First-principles data

Compound	Symmetry	System	Functional	Remark	Result
Ru(0001), with a quarter layer of O in hcp hollows (2×2)	-	N atom (bonded to 3 H, and to Ru of the surface) of intact adsorbed NH3, coverage 0.99 per nm²	r2SCAN ΔSCF on r2SCAN+rVV10 geometries	not checked against measurements	core-level N 1s binding-energy shift (relative to N bonded to 3 H in gaseous NH3, after adding the adsorbate-free surface's work function) -0.20 eV; initial-state part of the N 1s shift (relative to N bonded to 3 H in gaseous NH3, after adding the adsorbate-free surface's work function) 3.08 eV; final-state (screening) part of the N 1s shift (relative to N bonded to 3 H in gaseous NH3, after adding the adsorbate-free surface's work function) -3.28 eV
fluorinated monoclinic HfO2(001), with 7.6 bridging F per nm²	-	etch step *HfF2 + *O + HF(g) + HF(g) → *HfF2-F + *O-H + HF(g) (HF splitting its H-F bond over HfF2 and O, with a second HF as the proton's relay), 1.06 nm² cell	RPBE//r2SCAN+rVV10	not checked against measurements; no saddle was found; the barrier from the intact adsorbed state is unknown; the surface is metastable, as it has a lower form	overall barrier (largest rise from any state to a later one, desorption included) 0.33 eV
gaseous SnBr3	-	name: tin tribromide	binary-encounter-Bethe (BEB) theory on Hartree-Fock orbitals with an ωB97M-V threshold	not checked against measurements	total electron-impact ionization cross section at 70 eV 15.1 Å²; total electron-impact ionization cross section at 100 eV 14.0 Å²; total electron-impact ionization cross section at 200 eV 10.3 Å²; total electron-impact ionization cross section at 500 eV 5.73 Å²; total electron-impact ionization cross section at 1000 eV 3.39 Å²
HfSi	Pnma, orthorhombic	stoichiometric crystal	r2SCAN + transition-state theory with r2SCAN vibrations	this method missed its lab check on diffusion in compounds; a lower path may exist	Arrhenius activation energy at 300 °C of the net-transport (not tracer) diffusivity of Si (along a) 5.88 eV; log10 of the net-transport (not tracer) diffusivity of Si in cm²/s at 100 °C (along a) -78.7; log10 of the net-transport (not tracer) diffusivity of Si in cm²/s at 300 °C (along a) -51.0; log10 of the net-transport (not tracer) diffusivity of Si in cm²/s at 400 °C (along a) -43.3; prefactor of the net-transport (not tracer) diffusivity of Si (along a) 5 cm²/s; activation volume of the net-transport (not tracer) diffusivity of Si (along a) 1.20 atomic volumes
H-covered Si(001)-2×1, with one C atom just under the site	-	reaction Ge2H6(g) + H* → GeH3* + GeH4(g) (exchange with a surface group; the molecule's Ge atom gives one of its own H atoms to the leaving group, and takes the surface's) at a surface Si atom, 2.36 nm² cell	RPBE//r2SCAN+rVV10	not checked against measurements	adsorption energy before reaction (negative if bound) 0.37 eV; reaction energy (from the separated reactants to the separated products) 0.17 eV; reaction energy (from the separated reactants to the adsorbed products, before desorption) 0.30 eV; desorption energy of the gaseous product -0.13 eV
InGaZnO₄	P2/m, monoclinic	S-on-O substitution (SO), with its cations ordered, on the O site with 3 In + 1 Zn neighbours at a mean 2.12 Å, net spin 0 μB at charge +4 and 1 μB at charge +3	HSE	it has rearranged away from the named sites; one charge is never the lowest (negative U); an unsure charge correction	mass-weighted displacement ΔQ between the charge states (+4/+3) 5.99 amu^½ Å; largest displacement of an atom between the charge states (+4/+3) 0.50 Å
H-covered Si(001)-2×1, strained by −1.5% in its plane	-	reaction SiCl2(g) + H* → SiHCl2* (insertion in a surface bond) at a surface Si atom, 2.29 nm² cell	transition-state theory on ωB97M-V//r2SCAN+rVV10	not checked against measurements	log10 of the rate constant of crossing the barrier in s⁻¹ (from the adsorbed state, 800 °C) 8.9; log10 of the rate constant of crossing the barrier in s⁻¹ (from the adsorbed state, 1000 °C) 9.4
Cu3Au-type ZrIr₃	-	-	r2SCAN + spin-orbit coupling + Boltzmann transport	the same calculation in r2SCAN missed its lab check	phonon-limited resistivity at 295 K 11.6 μΩ cm; phonon-limited resistivity at 373 K 14.9 μΩ cm; phonon-limited resistivity at 673 K 27.4 μΩ cm
the gas-phase dissociation TiCp(OMe)3⁻ → Ti(OMe)3 + Cp⁻	-	-	ωB97M-V//ωB97X-D3(BJ)	not checked against measurements	dissociation energy at 0 K 1.75 eV
wurtzite AlN with Sn replacing Al at the 180° domain wall on (101̄0)	-	the zigzag inversion boundary IDB*, charge +1, one defect per 93 Å² of wall, wall moving held flat	PBEsol on r2SCAN+rVV10 geometries	not checked against measurements	barrier for the same area of wall without the defect 2.868 eV
wurtzite AlN	-	O-vacancy pair (ON–VN), charge -1, spin 1/2, about Cs symmetry, nucleus: N with 4 Al at 1.86 to 1.91 Å, 3.46 Å from the atom with the most spin, mean of 2 alike	PBEsol on HSE06 geometries	-	isotropic ¹⁴N hyperfine coupling a 22.2 MHz; axial ¹⁴N hyperfine coupling b (A∥ = a + 2b) 2.35 MHz; quadrupole coupling eQVzz/h of ¹⁴N 0.21 MHz; net spin on the atom (in its Voronoi cell) 0.055 electrons
an extra H atom in amorphous TaN	-	mean over cells	r2SCAN on a learned potential's geometries	a learned potential made the glass	mean hop length along the easiest endless path 1.8 Å
AlCl₂(PH₃) → AlCl₂ + PH₃ (gas phase)	-	-	r2SCAN-D4//ωB97X-D3(BJ)	not checked against measurements	bond dissociation energy at 0 K 0.59 eV
the aqueous cleavage of the Si-N bond of Si(NH2)2F-NHSiH3 (a cluster model of silicon nitride) by water (helped by H2PO4⁻)	-	3 further explicit waters, etchant at 1 mol/L, associative path	r2SCAN-D4/SMD//B3LYP-D4	this method missed its lab check; in ωB97M-V/SMD it lies below a neighboring minimum, so is no barrier from that side	Gibbs energy of the second transition state relative to the separated reactants (H transfer, 25 °C) 6.0 kJ/mol; Gibbs energy of the third transition state relative to the separated reactants (H transfer, 25 °C) -11.2 kJ/mol; Gibbs energy of the sixth transition state relative to the separated reactants (H transfer, 25 °C) -34.7 kJ/mol
gas-phase dissociation Ga(iPr)3⁻ → Ga(iPr)2 + iPr⁻	-	-	ωB97M-V//ωB97X-D3(BJ)	not checked against measurements	dissociation energy at 0 K 3.17 eV
H-covered diamond(111)	-	reaction H(g) + H* → H2(g) (abstraction by a radical) at a surface C atom, 0.88 nm² cell	HSE06-D3(BJ)//r2SCAN+rVV10 with a CCSD(T) cluster correction	r2SCAN+rVV10 missed its lab check on barriers	activation barrier (from the adsorbed state) 0.25 eV; transition-state energy (relative to the separated reactants) 0.31 eV; reverse barrier (from the adsorbed products) 0.44 eV; overall barrier (largest rise from any state to a later one, desorption included) 0.31 eV